We ran r2SCAN-L on W2CoPt in Pmmm and found that its net moment is 0.18 μB/atom.
When UCoP2 in I4/mmm is calculated with LDA, the net moment is 0.20 μB/atom.
When H4CuO2Cl2 in Pmna (at 5 GPa) is calculated with rev-vdW-DF2, the net moment is 0.11 μB/atom.
When monoclinic Fe5Co2Ni5 intermetallic in C2/m (+1.12% shear strain between [010] and [001]) is calculated with HSE06, the net moment is 1.88 μB/atom.
When orthorhombic YMnFeSi2 (yttrium manganese iron silicide) in F222 (F222 order) is calculated with optPBE-vdW, the net moment is 0.50 μB/atom.
We ran GGA-PBEsol on TmMn2Sn2 in I4/mmm (on the lattice of TmMn2Ge2) and found that its net moment is 1.04 μB/atom.
We ran LDA on tetragonal Fe6CoPt2Rh intermetallic in P4mm and found that its net moment is 1.83 μB/atom.
When MnCu4S5 in I-4 is calculated with optB86b-vdW, the net moment is 0.19 μB/atom.